Computed values

With r²SCAN+rVV10, we obtain for S-site As (AsS) in triclinic Pt4SSe6Te in P1, #1 (1 of 4 replaced) a unit-cell parameter a of 3.759 Å, a cell length b of 6.507 Å, a unit cell dimension c of 11.07 Å, an avg. dopant–NN distance (3 neighbors) of 2.524 Å and a per-atom volume change ΔV/V_0 of -0.419 %.
Calculations on rhombohedral KNa2Au3P2 in R-3m, #166 with SevenNet-0+D3(BJ) (machine-learned potential) yield a Hill shear modulus of 11.10 GPa, a polycrystalline Young's modulus (Hill) of 30.17 GPa, an elastic constant C11 of 50.12 GPa, an elastic constant C12 of 29.41 GPa, an elastic constant C13 of 24.95 GPa and an elastic constant C33 of 62.94 GPa.
Calculations on a neutral Mg vacancy in MgRhPdGa in F-43m (32-atom cell) with HISS yield a DOS near E_F (about ±0.4 eV) of 0.202 states/eV per atom.
Calculations on Mn-site Rh (RhMn) in full-Heusler MnCo2Si (1 of 8 replaced) with PBEsol+DMFT yield a maximum long-time d-shell magnetic moment in the paramagnetic phase of 3.328 μB and a largest unscreened (instantaneous) d-shell local moment of 3.524 μB.
Calculations on Sn-site Pb (PbSn) in orthorhombic SnGeSi10 in Pmm2, #25 (1 of 4 replaced) with HSE06 hybrid DFT yield a calculated width of the largest electronic gap close to E_F of 0.728 eV and a calculated gap between the highest occupied and lowest unoccupied levels of 0.728 eV.
Calculations on tetragonal Rh4PdAl5 in P4/mmm, #123 with HSE06 hybrid DFT (remark: doubtful: it includes the strain energy of another functional's geometry) yield a heat of formation of -1.3 eV per atom.
Calculations on a neutral Ti vacancy in TiTa5Pt2 in P-4m2 (32-atom cell, from the pure elements) with HSE06 hybrid DFT (remark: doubtful: it includes the strain energy of another functional's geometry) yield a defect formation enthalpy ΔH_f of 3.3 eV.
Calculations on a neutral Pd-on-Sb antisite (PdSb) in trigonal Pd2SbTe3 in P-3, #147 (36 atoms per supercell, pure elements as reference) with DFT (PBEsol) yield a defect formation enthalpy ΔH_f of 0.6 eV.
Calculations on a neutral O-site vacancy (VO) (next to 2 Mn and 1 Ti) in monoclinic TiMnO4 in P21/c, #14 (simulation box of 36 atoms) with HSE06 hybrid DFT yield a calculated width of the largest electronic gap close to E_F of 2.069 eV, a calculated gap between the highest occupied and lowest unoccupied levels of 2.069 eV, a total magnetization of the cell of 0.000 μB and a maximum site-projected spin moment of 3.333 μB.
Calculations on a (010) slab of monoclinic Zr4Ta2C5 in C2/m, #12 (9.7 Å thick film) with r2SCAN meta-GGA yield an average nearest-neighbor distance of 2.187 Å, a film thickness (nucleus to nucleus) of 8.084 Å and a minimum distance between any two atoms of 2.113 Å.
Calculations on a (100) slab of orthorhombic GdTiO3 (8.4 Å thick film) with DFT (PBEsol) (remark: doubtful) yield a workfunction of 3.0 eV.
With r2SCAN meta-GGA, we obtain for a (110) film of WIr3Co2 (≈8-Å-thick layer with the outermost Co substituted by Cu, indices in the ordered crystal's lattice basis) a net spin moment of 0.5 μB per atom.
With r2SCAN meta-GGA, we obtain for the neutral C interstitial (C_i) in orthorhombic ordered Sc7Hf0.5Ti0.5 in Amm2, #38 (simulation box of 32 atoms) a DOS near E_F (about ±0.4 eV) of 1.500 states/eV per atom.
With r2SCAN meta-GGA, we obtain for a (100) slab of monoclinic Ba2Mg6In in C2/m, #12 (5.3 Å thick film) a DOS near E_F (about ±0.2 eV) of 0.804 states/eV per atom.
With DFT (PBEsol), we obtain for trigonal potassium hexafluorostannate in P-3m1, #164 a mean atomic volume of 15 A^3/atom.
With r2SCAN meta-GGA, we obtain for a neutral Te-site vacancy (VTe) (6-fold site) in monoclinic PdSnTe4 in P2/m, #10 (simulation box of 24 atoms) an average outward displacement of the defect's nearest neighbors of 0.086 Å and a largest host-atom relaxation distance of 0.351 Å.
Calculations on a (100) slab of tetragonal SrRu2SiP in I4mm, #107 (4.1 Å thick film) with HSE06 hybrid DFT (remark: doubtful: it includes the strain energy of another functional's geometry) yield a surface energy per unit area of 1.8 J m-2.
With DFT (PBEsol), we obtain for orthorhombic BaAl2Se2Te2 in Cccm, #66 a mean atomic volume of 31 A^3/atom.
Calculations on Ti-site Hf (HfTi) in tetragonal TiNb2Pt in P42/mmc, #131 (1 of 8 replaced) with GAM yield a DOS near E_F (about ±0.4 eV) of 0.959 states/eV per atom.
With r²SCAN+D3(BJ)-ATM, we obtain for BaVF6 in R-3m a maximum site-projected spin moment of 0.840 μB.
Calculations on a neutral Zn interstitial in Cd2ZnSSe2 in Pm (48-atom cell, from the pure elements) with r2SCAN meta-GGA yield a defect formation enthalpy ΔH_f of 2.3 eV.
Calculations on Ta-site Zr (ZrTa) in orthorhombic Ta2RuCo5 in Cmmm, #65 (1 of 8 replaced) with HSE06 hybrid DFT yield a ΔE_sub of 0.4 eV.
With DFT (PBEsol), we obtain for TiCo6Sn6 in P6/mmm a unit-cell parameter a of 5.230 Å, a unit cell dimension c of 8.392 Å, a mass density of 9.302 g cm⁻³, an average nearest-neighbor distance of 2.603 Å and a minimum distance between any two atoms of 2.566 Å.
Calculations on Zn2Mo3O8 in P63mc with HSE06 hybrid DFT (remark: doubtful: this method may have relaxed the cell to another structure than the given one) yield a heat of formation of -1.8 eV per atom.
Calculations on a (001) film of HfGe (≈10 Å thick, Ge → Pb substitution at the outermost Ge sites) with DFT (PBEsol) yield a workfunction of 4.0 eV.
Calculations on Na substituting for Ca in scheelite-type CaMoO4 in I41/a (1 in 8) with SOGGA (remark: doubtful: it includes the strain energy of another functional's geometry) yield a ΔE_sub of 5.4 eV.
With r2SCAN meta-GGA, we obtain for the (010) surface of InBiS2 in C2/m (7.4 Å film) an ionisation energy of 4.7 eV.
With vdW-DF3-opt2, we obtain for W-site Nb (NbW) (next to 8 W) in tetragonal Ta4W5 in I4/mmm, #139 (1 of 15 replaced) a DOS near E_F (about ±0.4 eV) of 0.722 states/eV per atom.
With PET-OMat-S (machine-learned potential), we obtain for Co5Cu2 in P3m1 a Hill shear modulus of 75.28 GPa, a polycrystalline Young's modulus (Hill) of 196.2 GPa, an elastic constant C11 of 287.1 GPa, an elastic constant C12 of 132.2 GPa, an elastic constant C13 of 87.54 GPa and an elastic constant C33 of 308.8 GPa.
With HSE06+SOC, we obtain for NdOBr in P4/nmm a maximum site-projected spin moment of 2.776 μB and a max. abs. orbital moment on a single atom of 2.846 μB.
With DFT (PBEsol), we obtain for a neutral Si-on-Sn antisite (SiSn) (site 1 of 3) in orthorhombic Sn3Si4Ge7 in Imm2, #44 (28 atoms per supercell, pure elements as reference) a defect formation enthalpy ΔH_f of -0.1 eV.
With r²SCAN+SOC, we obtain for a (10-11) slab of rhombohedral Nb3W2Mo2 in R-3m, #166 (11.5 Å thick film) a workfunction of 4.1 eV.